DFT results

PbO₂ (space group I4/m, tetragonal), -1.5% [110] uniaxial strain by DSH+SOC → calculated band gap 2.27 eV [experimental value: unstrained PbO2 (β, P42/mnm): optical gap 1.7 eV]